Computed values

Formula & Case & Method & Remark & d(O_ads–Mo_surf), shortest [Å] & Maximum fractional increase in the molecule's P-O bond length upon adsorption [%] & sum of the Bader net atomic charges over the adsorbed molecule [e] \\
\hline
bare molybdenum(110) & octylphosphonic acid adsorbed, 1.54 nm² surface unit cell & r²SCAN+rVV10 & crowded by its periodic images & 2.22 & 5 & -0.27 \\